Simulation summary

- BaY2TiO6 (Cmcm): r2SCAN meta-GGA ρ 5.48 g/cc, formation energy with respect to competing phases 92 meV atom⁻¹, cohesion energy 6.75 eV atom⁻¹
- NiTiMoO6 (Pbcn): r2SCAN meta-GGA formation energy per atom -2.33 eV atom⁻¹
- Cu2Ru2O5 (P1): r2SCAN meta-GGA formation energy per atom -0.89 eV atom⁻¹
- Co2Ni6Cu2H5 (P-3m1), double counting: fixed, bands: r2scan, kelvin: 600: r2SCAN+DMFT at 600 K with a fixed double counting, paramagnetic maximum single-axis long-lived local moment of the paramagnetic phase from DMFT 0.89 Bohr magnetons, max. local √⟨m_z²⟩ (DMFT) 1.63 Bohr magnetons
- SnS6 (P-1): HSE06 hybrid DFT calculated smallest direct gap 1.65 eV
- NbMnP (Pnma), double counting: fixed, bands: pbesol, kelvin: 600: PBEsol+DMFT at 600 K with a fixed double counting, paramagnetic paramagnetic DMFT band gap 0.0 eV, DMFT mass enhancement 3.20, electronic specific heat coefficient γ per formula unit from dynamical mean-field theory 40.2 mJ/(mol K²), maximum single-axis long-lived local moment of the paramagnetic phase from DMFT 1.40 Bohr magnetons, max. local √⟨m_z²⟩ (DMFT) 2.35 Bohr magnetons
- GaGeBi2 (P3m1): r2SCAN+rVV10 ρ 7.65 g/cc, formation energy with respect to competing phases 62 meV atom⁻¹, cohesion energy 2.98 eV atom⁻¹, Fermi-level density of states 0.14 per eV per atom
- SbTe2 (C2/m), no spin: r2SCAN+rVV10 volume 33.1 Å³/atom